Formula, Space group, Case, Method, Remark, Result
gaseous Hf(OH)3, -, name: trihydroxohafnium, G0W0@ωB97X-D3(BJ)//ωB97X-D3(BJ), not checked against measurements, "binding energy of occupied level 1 counted down from the HOMO, degenerate levels counted once 6.4 eV; binding energy of occupied level 2 counted down from the HOMO, degenerate levels counted once 11.5 eV; binding energy of occupied level 3 counted down from the HOMO, degenerate levels counted once 12.1 eV; binding energy of occupied level 4 counted down from the HOMO, degenerate levels counted once 16.5 eV; binding energy of occupied level 5 counted down from the HOMO, degenerate levels counted once 17.4 eV; binding energy of occupied level 6 counted down from the HOMO, degenerate levels counted once 29.8 eV"
Al₃Nb, I4/mmm, "K diffusion by exchange with a vacancy, substitutional on the Al site, paired with V_Al", PBEsol on r2SCAN geometries, the same calculation in r2SCAN missed its lab check; an upper bound, Q at fixed vacancy concentration 1.53 eV
baddeleyite (O₂Zr), -, "substitutional vanadium impurity at the Zr site, charge -1, spin 1, about C1 symmetry, nucleus: V with 7 O at 2.02 to 2.33 Å, part of the defect and with the most spin", PBEsol on HSE06 geometries, "transition-metal guests' couplings missed their lab check; the orbital term is left out, and may be large", isotropic ⁵¹V hyperfine coupling constant -122 MHz; dipolar ⁵¹V hyperfine coupling T (A∥ = a_iso + 2T) 22.9 MHz
dimerized Si₀.₅Ge₀.₅(100)-(2×1) with all dimer atoms singly capped by chlorine, -, "etch step (*Ge)2(*GeCl)SiCl + Cl2(g) → (*Ge)(*GeCl)SiCl2 + *GeCl (Cl2 breaking the Si-Ge back bond), Si site with initial bond lengths Si-Cl 2.04 Å and Si-Ge 2.38, 2.39, 2.46 Å, breaking the 2.39 Å bond, 1.22 nm² cell", r2SCAN+rVV10, "its k-points omit Γ, so the gap may be too wide; one random arrangement of the alloy", "calculated gap between the highest occupied and lowest unoccupied levels of the thin slab before reaction, including surface states 1.48 eV; calculated electronic band gap of the thin slab model at the end of the step, including surface states, with any evolved gas removed 1.55 eV"
amorphous In-Ga-Zn-O (In:Ga:Zn = 1:1:4), -, "O atom (neighbours Ga at 1.84 Å (which has 4 O), Ga at 1.88 Å (5 O), Zn at 2.02 Å (5 O), Zn at 2.25 Å (5 O)), non-defective cell, melt-quench realization 6, spectrum broadened by 1 eV, photon energies calibrated using the experimental ZnO peak", r2SCAN with half a core hole, such values missed their lab check; a learned potential made the glass, "oxygen K-edge XAS onset (0.25 Mb cross-section threshold) 532.42 eV; O K-edge XAS centroid (528–548 eV) 539.37 eV; O K-edge NEXAFS peak position (1st of 3) 535.5 eV; E_peak (O K-edge XAS, 2nd of 3 peaks) 539.9 eV; photon energy at the 3rd of 3 O K-edge absorption maxima 546.6 eV"
amorphous In-Ga-Zn-O (In:Ga:Zn = 3:2:1), -, "O atom (bonded to 1 In and 3 Ga; to 3 Ga without the defect; 2.62 Å from the defect) at an O vacancy holding two H (charge +2; as one H on metal and a hydroxyl; the missing O was bonded to 2 In, 1 Ga and 1 Zn; nearest metals Zn at 1.8 Å, Ga at 1.9 Å, In at 2.8 Å, In at 2.8 Å and In at 3.2 Å)", HSE06 on r2SCAN geometries, "such values missed their lab check; a learned potential made the glass; the sign means little, as η is near 1", ¹⁷O quadrupole coupling constant (C_Q) 3.94 MHz
amorphous In-Ga-O with In:Ga = 1:2, -, "O atom (bonded to 2 In and 1 Ga; 3.37 Å from the defect) at interstitial H (charge -1; as a hydroxyl; nearest metals Ga at 2.3 Å, Ga at 2.5 Å, Ga at 2.5 Å, Ga at 2.6 Å and In at 3.0 Å)", DFT (r2SCAN), "not checked against measurements; a learned potential made the glass; metals trap two of the electrons, and in HSE06 such forms are almost never as stable as charge +1; includes a lasting rearrangement of the glass; without the cell's charged background, about 0.2 eV higher per unit of positive charge; with the core hole its sign may differ", "O 1s binding energy shift without final-state effects, relative to the O average in the defect-free film -0.30 eV; initial-state ΔBE(O 1s) vs. the same atom without the defect -0.06 eV"
"aqueous conversion of [MoO(C2H3O2)(OH)2(H2O)2] (distorted octahedral, doublet, ligand bound by 1 carboxyl O) to [MoO(C2H4O2)(OH)3] (trigonal bipyramidal, doublet, ligand bound by 1 carboxyl O, protonated at carboxyl O)", -, "balanced by liquid water; ligand, in any protonation state: acetate", ωB97M-V/SMD//B3LYP-D4 with no outer waters, not checked against measurements, Gibbs energy change under standard-state conditions at 25 °C 0.0 kJ mol⁻¹